Computed values

PBE0-D3(BJ) run on the gas-phase reaction PH2(OtBu) → PH + tBuOH (remark: not checked against measurements) finished: molar enthalpy of reaction, Δ_rH_m, at 298 K = 205.5 kJ/mol, ΔS(298 K, 1 bar) for the reaction = 156 J/(mol K)
CCSD(T)//PBE0-D3(BJ) run on gas-phase reaction GaH2(NHMe) → GaH + MeNH2 (remark: not checked against measurements) finished: molar enthalpy of reaction, Δ_rH_m, at 298 K = 114.6 kJ/mol